DFT-LDA predicts that a (101)-oriented BaBiS2F surface (P4/nmm) (slab thickness = 11.8 Å) has an ionization energy of 4.04 eV.

DFT (r2SCAN) predicts that a thin film exposing the (001) face of Mn2Zn5 (thickness ≈ 10 Å, indexed as {11-23} in the underlying hexagonal cell, Fe substituted for the outermost Mn) has a magnetic moment of 0.97 μ_B/atom.

PET-MAD-S 1.6 (machine-learned potential) predicts that Zr4Ti4Zn4Ga3Si (I222) has a ΔH_f of -0.43 eV atom⁻¹.

DFT (r2SCAN) predicts that a neutral N interstitial defect (N_i) in SrMg2Zn2 (I4/mmm) (25-atom supercell) has a density of states within about 0.4 eV of the Fermi energy of 0.534 states/eV per atom.

hybrid DFT (HSE06) gives the (11-20) surface of NiAuSn6 (R-3) (12.7 Å film) a vacuum work function of 4.28 eV.

DFT (PBEsol) predicts that a neutral Ba vacancy in Ba2Au (I4/mcm) (24-atom cell, Ba-rich) has a defect formation energy of 1.11 eV.

DFT (r2SCAN) predicts that the neutral Si vacancy (VSi) (5-fold site) in Sr2Pt4NiSi3 (P-4m2) (30-atom supercell) has a mean outward displacement of first-shell atoms from the defect site of 0.155 angstrom and a maximum host-atom displacement Δr_max of 0.608 angstrom.

DFT-LDA predicts that ScBiSb2Se6 (Cm) has a computed minimum vertical band gap of 0.804 eV.

hybrid DFT (HSE06) gives Rb2Al2SeS3 (Pm) an atomic volume of 33.3 A^3/atom.

HSE12s gives a (101)-oriented silver mercuric iodide surface (I-42m) (slab thickness = 5.7 Å) an ionization energy of 6.73 eV.

HSEsol predicts that Al2Mo3W2 (R-3m) has an atomic volume of 15.2 A^3/atom.

DFT (r2SCAN) predicts that a (001)-oriented LaNi4In6 surface (I-42m) (slab thickness = 4.7 Å) has a density of states within about 0.2 eV of the Fermi energy of 0.480 states/eV per atom.

DFT (r2SCAN) predicts that a Nb dopant on an Al site (NbAl) in FeSi-type PdAl (1 in every 16 substituted) has a unit-cell edge length a of 4.887 angstrom, an avg. dopant–NN distance (7 neighbors) of 2.664 angstrom and a per-atom volume change ΔV/V_0 of 1.414 %.

hybrid DFT (HSE06) gives the (100) surface of Na3Tl2Br5 (C2/m) (6.3 Å film) a computed E_gap of 4.27 eV.

DFT-LDA gives a (010)-oriented MgVO3 surface (Cmcm) (slab thickness = 10.1 Å) a computed E_gap of 0.59 eV.

r2SCAN+rVV10 gives SrCaCr2O8 (I-4m2) an atomic volume of 14.3 A^3/atom.